Calculated properties

outward N diffusion at RuAl(110) (Al/Ru termination), 1.3 N atoms/nm², from its most stable site up to 2.15 Å deep to that on the surface by BEEF-vdW on rescaled rev-vdW-DF2 geometries (remark: not checked against measurements) -> overall barrier (without zero-point energy) 0.22 eV
m-ZrO2(001) with a bridging OH density of 7.5 nm⁻², etch step *Zr + *OH + HF(g) + HF(g) → *Zr-F + HF(g) + H2O(g) (HF turning OH into H2O, with a second HF as the proton's relay), 1.07 nm² cell by RPBE//r²SCAN+rVV10 (remark: not checked against measurements; a better way to the gas may need less; no saddle was found; the barrier from the intact adsorbed state is unknown) -> overall barrier (largest rise from any state to a later one, desorption included) 0.74 eV
amorphous HfO2 with a surface OH concentration of 6.7 × 10¹⁴ cm⁻², etch step *Hf + *OH + HCl(g) → *Hf-Cl + H2O(g) (HCl turning OH into H2O), 1.19 nm² cell by ωB97M-V//r²SCAN+rVV10 (remark: not checked against measurements; a barrierless path may exist; a better way to the gas may need less; a higher saddle may lie on the way; a lower path may exist; one patch of a glass that a learned potential made; the saddle covers only a later part of the step) -> overall barrier (largest rise from any state to a later one, desorption included) 1.19 eV
bare α-Al2O3(1-102), etch step (*Cl)2(*O)2AlCl → the surface without it + AlCl3(g) (AlCl3 leaving; once the site has reacted with 3 HCl), 1.22 nm² cell by rev-vdW-DF2//r²SCAN+rVV10 (remark: not checked against measurements; a lower path may exist; other bonds change too; the products lie above the transition state; the saddle covers only part of the step) -> overall barrier (largest rise from any state to a later one, desorption included) 2.71 eV
ScF3(100) surface at its five-coordinated site, ligand transfer F* + TiCl4 → Cl* + TiFCl3, which hands Cl to a top Sc atom (originally bonded to 5 F), 1.62 nm² cell by r²SCAN+rVV10 (remark: this method missed its lab check on barriers; a higher saddle may lie on the way; a lower path may exist; a more strongly bound state lies off this path) -> overall barrier (largest rise from any state to a later one, desorption included) 1.56 eV
hydroxylated anatase TiO2(001) with 4.7 terminal OH/nm², reaction O-H* + O-Ti(OH)3* → (O)2Ti(OH)2* + H2O (condensation; following O-H* + TiCl4 → O-TiCl3* + HCl and then O-TiCl3* + H2O → O-TiCl2(OH)* + HCl and then O-TiCl2(OH)* + H2O → O-TiCl(OH)2* + HCl and then O-TiCl(OH)2* + H2O → O-Ti(OH)3* + HCl; the grafted Ti is bonded to two O of the surface), 1.28 nm² cell by HSE06-D3(BJ)//r²SCAN+rVV10 (remark: not checked against measurements; the path ends above the lowest product, and the step's own rise may be far lower) -> overall barrier (largest rise from any state to a later one, desorption included) 1.93 eV
adsorbate-free amorphous InGaZnO4, etch step *In + *OH + HF(g) → *In-F + H2O(g) (HF turning OH into H2O, with its F going to In; once the site has reacted with 1 HF), 1.16 nm² cell by ωB97M-V//r²SCAN+rVV10 (remark: not checked against measurements; a higher saddle may lie on the way; one patch of a glass that a learned potential made) -> overall barrier (largest rise from any state to a later one, desorption included) 0.40 eV
ZnF2 (110), ligand transfer F* + NbCl5 → Cl* + NbFCl4, which hands Cl to a top Zn atom (originally bonded to 5 F), 1.65 nm² cell by ωB97M-V//r²SCAN+rVV10 (remark: r2SCAN+rVV10 missed its lab check on barriers; a higher saddle may lie on the way; a lower path may exist; a more strongly bound state lies off this path; the product has a lower form; the saddle may be that of another motion) -> overall barrier (largest rise from any state to a later one, desorption included) 1.82 eV
fivefold-coordinated site on the α-AlF3 (01-12) surface, ligand transfer F* + SOCl2 → Cl* + SOFCl, which hands Cl to a top Al atom (originally bonded to 5 F), 1.92 nm² cell by rev-vdW-DF2//r²SCAN+rVV10 (remark: r2SCAN+rVV10 missed its lab check on barriers; a higher saddle may lie on the way; a lower path may exist; the barrier may be largely the molecule's release from another site; the ligand ends on another atom) -> overall barrier (largest rise from any state to a later one, desorption included) 1.61 eV
O out-diffusion at the Si-terminated tetragonal MoSi2(112) surface, the most weakly bound atom of an adsorbed layer of 9.7 O atoms/nm² (8 per cell), with the others left on the surface, from its most stable site up to 2.15 Å deep to that on the surface by RPBE on rescaled rev-vdW-DF2 geometries (remark: not checked against measurements; the layer reconstructs the surface, and other reconstructions may be lower; a whole plane shifted sideways, so it may depend on the slab's size; metastable, as a structure with a displaced host atom lies over 1 eV lower) -> overall barrier (without zero-point energy) 0.30 eV
subsurface H migration toward the (111) surface of Mo, the most weakly bound atom of an adsorbed layer of 15.5 H atoms/nm² (8 per cell), with the others left on the surface, from its most stable site up to 2.15 Å deep to that on the surface by RPBE on rescaled rev-vdW-DF2 geometries (remark: not checked against measurements; a lower route may have been missed) -> overall barrier (without zero-point energy) 0.15 eV
α-cristobalite SiO2(101) with 4.9 Si-CH3 per nm², etch step (*O)3Si(CH3) + HF(g) + HF(g) → (*O)2SiF(CH3) + *OH + HF(g) (HF breaking the Si-O back bond, with a second HF as the proton's relay), 1.63 nm² cell by HSE06-D3(BJ)//r²SCAN+rVV10 with a CCSD(T) cluster correction (remark: r2SCAN+rVV10 missed its lab check on barriers; a better way to the gas may need less; a higher saddle may lie on the way; the saddle covers only a later part of the step) -> overall barrier (largest rise from any state to a later one, desorption included) 1.42 eV
exposed (100) plane of delta-phase ZnCl2, ligand transfer Cl* + Sn(acac)2 → acac* + SnCl(acac), which hands acac to a top Zn atom (originally bonded to 4 Cl), 1.82 nm² cell by HSE06-D3(BJ)//r²SCAN+rVV10 (remark: r2SCAN+rVV10 missed its lab check on barriers; a lower path may exist; includes a rearrangement after desorption; no saddle was found) -> overall barrier (largest rise from any state to a later one, desorption included) 1.16 eV
H diffusion into the Ru(10-10) surface, the most weakly bound atom of an adsorbed layer of 10.1 H atoms/nm² (7 per cell), with the others left on the surface, from its most stable site on the surface to that up to 2.15 Å deep by RPBE on rescaled rev-vdW-DF2 geometries (remark: not checked against measurements) -> overall barrier (without zero-point energy) 0.96 eV
inward hopping of H atoms at the stepped (211) facet of Rh, the most weakly bound atom of an adsorbed layer of 9.9 H atoms/nm² (7 per cell), with the others left on the surface, from its most stable site on the surface to that up to 2.15 Å deep by rev-vdW-DF2 (remark: not checked against measurements; the saddle leads to a state with another adatom moved) -> overall barrier (without zero-point energy) 0.79 eV, zero-point correction to the barrier 0.04 eV, rate prefactor (300 °C) 7.8e+12 s⁻¹
GaF3(01-12) surface at its five-coordinated site, ligand transfer F* + SiCl4 → Cl* + SiFCl3, which hands Cl to a top Ga atom (originally bonded to 5 F; already with 1 Cl in place of as many F), 2.01 nm² cell by HSE06-D3(BJ)//r²SCAN+rVV10 (remark: r2SCAN+rVV10 missed its lab check on barriers; a higher saddle may lie on the way; other bonds change too; the ligand ends on another atom; the saddle covers only a later part of the step) -> overall barrier (largest rise from any state to a later one, desorption included) 0.14 eV